First-principles data

- V4GeSiN2 (space group P-6m2): PET-OMAD-S (machine-learned potential) formation energy -0.91 eV per atom
- GaAl4P5 (space group Imm2): DFT-PBEsol (remark: without LO-TO splitting) highest Γ-point phonon frequency 447 cm^-1